First-principles data

## Sn2GeSi (space group P-6m2), Si-site Sb (SbSi), 1 in 8
WC results
remark: doubtful
density of states within about 0.4 eV of the Fermi level: 0.186 states/eV per atom

## orthorhombic RuB2, Ru-site Ti (TiRu), 1 in 8
DFT-LDA results
density of states within about 0.4 eV of the Fermi level: 0.245 states/eV per atom